DFT results

boron phosphide [P6₃mc, No. 186]; DFT-HSE06; formation enthalpy -0.49 eV/atom [expt.: BP (cubic, F-43m): formation enthalpy = -27.6 kcal/mol (298 K)]